Calculated properties

Task: estimate the rev-vdW-DF2 result for the reaction HCOO* → CO2* + H* on Ir(100).
Answer: C-H bond length in the transition state (breaking bond) 1.28 Å, magnitude of the imaginary vibrational wavenumber at the saddle point, slab kept rigid 142 1/cm, net Bader charge of the adsorbate at the transition state -0.75 e and ZPE(TS) − ZPE(reactant state) -0.14 eV